Calculated properties

crystal  symmetry  case  measured  method  remark  result
tetragonal digallium pentatelluride  I4/m  -  -  r2SCAN  -  volume 32.8 Å³ per atom
tetragonal Mg2TiSn  P4/mmm  -  -  PBEsol  -  density of states within about 0.2 eV of the Fermi level 0.614 states/eV per atom; mean Fermi velocity 3.779 10⁵ m/s; shear modulus (Hill average) 50.26 GPa; Young's modulus (Hill average) 122.5 GPa; elastic constant C11 126.9 GPa; elastic constant C12 58.59 GPa
tetragonal LiNa2CuO2  I4/mmm  -  -  PET-MAD-S 1.6+D3(BJ) (machine-learned potential)  -  bulk modulus 56 GPa
orthorhombic RbKH2I4  I222  -  -  LDA  -  volume 32.3 Å³ per atom
rhombohedral PdGeF6  R-3m  -  -  PBEsol+DMFT  -  largest lasting moment of a d shell in the paramagnet 0.052 μB; largest instantaneous moment of a d shell 1.023 μB
monoclinic Na2Ga2OSe3  C2  uniaxial strain ε = -1% along [010]  -  HSE06  -  computed band gap 2.76 eV
monoclinic Ge2TeSe4S2  C2  at the lattice parameters of Sn2TeSe4S2  -  r²SCAN+rVV10  -  lowest optical phonon at the zone centre (negative if imaginary) 38.10 cm⁻¹
Cs2SrCdBr6  Fm-3m  -  -  PBEsol  doubtful  hole mass (harmonic mean over directions) 1.343 m_e
monoclinic InGaAl2Sb4  Cm  -  -  HSE06  -  energy of formation -0.25 eV per atom
WPt2Cu  P4/mmm  +0.75% biaxial strain in the (100) plane  -  rev-vdW-DF2  -  density of states within about 0.2 eV of the Fermi level 0.478 states/eV per atom; mean Fermi velocity 5.394 10⁵ m/s; energy relative to the unstrained cell 2.051 meV/atom; mean in-plane stress, positive in tension 3.122 GPa
trigonal CsHgInF6  P312  -  -  PET-MAD-S 1.6 (machine-learned potential)  -  volume 21.5 Å³ per atom
cubic TaNi2Ga  Fm-3m  -  -  PBEsol  -  bulk modulus 215 GPa
Al3PAsSb  Cm  at 1.5 GPa  -  r2SCAN  -  lattice constant a 13.44 Å; lattice constant b 4.054 Å; lattice constant c 5.729 Å; density 3.628 g/cm³; mean distance to the nearest neighbour 2.424 Å; shortest distance from As to its first shell of neighbours 2.446 Å
tetragonal lithium selenogallate  P-4m2  -  LiGaSe2 (Pna21): band gap 3.34 eV (single crystal, 298 K)  r2SCAN  -  computed band gap 1.80 eV
monoclinic BaSrZn4O6  C2/m  -  -  r2SCAN  -  highest zone-centre vibration of the computed cell 577.5 cm⁻¹; energy of mixing from SrZn2O3 and BaZn2O3 in the Immm structure 9.764 meV/atom
SrSiAs2  I-42d  -  -  HISS  -  mean electron mass 0.37 electron masses